Calculated properties

Formula	Symmetry	Case	Theory	Remark	Result
AlAsCsH	P3m1	+1.6% (0001) biaxial strain	PET-OMat-S+D3(BJ) (machine-learned potential)	-	energy relative to the unstrained cell 3.045 meV/atom; mean in-plane stress, positive in tension 1.200 GPa
Cs2PbTe2	Ibam	+2.4% biaxial strain in the (001) plane	r2SCAN	-	energy relative to the unstrained cell 4.370 meV/atom; mean in-plane stress, positive in tension 0.560 GPa
Xe	Im-3m	shear strain of +2.4% between the [001] and [110] directions	r2SCAN+D3(BJ)	-	energy relative to the unstrained cell 0.365 meV/atom; shear stress 0.077 GPa
Ta2SnO6	C2/c	-4.5% biaxial strain in the (010) plane, other dimensions held	HSE06	doubtful: two programs disagree under PBEsol	energy relative to the unstrained cell 50.60 meV/atom